Calculated properties

* tetragonal CdAg<sub>2</sub>I<sub>4</sub> (I-42m), (101) facet, film thickness 17.0 Å: LDA ionisation energy 6.18 eV
* hexagonal Zn<sub>3</sub>PtY<sub>3</sub>Si<sub>2</sub> (P-62m), (10-10) facet, film thickness 5.9 Å: r²SCAN (remark: doubtful) D(E) averaged from about 0.2 eV below to about 0.2 eV above E<sub>F</sub> 0.436 states/eV per atom
* ZrTi5NbN7 (Cm), Se substituting for N (site 1 of 7), 1 in 21: MACE-MPA-0 (machine-learned potential) ΔE<sub>sub</sub> 3.73 eV
* hexagonal ZnTi<sub>2</sub>N (P6<sub>3</sub>/mmc), arsenic-on-nitrogen substitution, site fraction 1/8: HSE D(E) averaged from about 0.4 eV below to about 0.4 eV above E<sub>F</sub> 0.390 states/eV per atom
* cubic In<sub>2</sub>Y<sub>6</sub>C (Fm-3m), (111) facet, film thickness 11.2 Å: GGA-PBEsol surface energy 1.08 J/m^2
* tetragonal Na<sub>2</sub>BrCl (P4/mmm): LDA NaCl–NaBr mixing energy (Fm-3m endmembers as reference) 14.67 meV per atom
* YCuPb, (10-10) film, about 8 Å thick, with Ni for the outermost Cu: HSE work function 4.58 eV
* rhombohedral Sc<sub>2</sub>GeTe (R3m), (11-20) facet, film thickness 5.9 Å: MS-B86bl work function 3.69 eV